Computed values

vdW-DF2 run on SiH2 adsorbed on bare Rh(111), coverage 1.01 per nm², intact (remark: partly dissociated, with a bond stretched by over 18%; at best metastable, as a reacted form is lower in r2SCAN+rVV10) finished: shortest Si-Rh bond length between adsorbate and surface = 2.34 Å
rev-vdW-DF2 run on SiCH3 on MnP-type RhSi(011), Si-terminated, in the b < a < c axis setting finished: minimum adsorbate–surface Si–Rh distance = 2.42 Å, minimum Si-Si bond length between adsorbate and surface = 2.48 Å, r(C–H) within the adsorbate = 1.10 Å, r(C–Si) within the adsorbate = 1.89 Å